First-principles data

Formula; Space group; Functional; Hole effective mass (harmonic mean over directions) [mₑ]
Cu2HgCl2Br2; C2; MVS; 1.648